Simulation summary

Formula  Space group  Case  Method  Isotropic ¹⁴N hyperfine coupling a [MHz]  Axial ¹⁴N hyperfine coupling b (A∥ = a + 2b) [MHz]  Quadrupole coupling eQVzz/h of ¹⁴N [MHz]  Field-gradient asymmetry η  Net spin on the atom (in its Voronoi cell) [electrons]  Net s spin on the atom (in its PAW sphere) [electrons]
wurtzite GaN  P6₃mc  phosphorus–lithium defect pair (P_N–Li_Ga), charge -1, spin 1/2, about C3v symmetry, nucleus: N with 4 Ga at 1.95 to 1.96 Å, 3.4 Å from the atom with the most spin, mean of 3 alike  HSE  5.02  1.78  0.25  0.14  0.033  0.002